Mg3V2O8 in Cmce, orthorhombic, +3.6% uniaxial strain parallel to [001] | PBEsol+U | calculated minimum direct band gap: 3.636 eV [experimental value: unstrained Mg3V2O8 (Cmce): optical gap = 3.85 eV (fundamental absorption boundary, optical absorption)]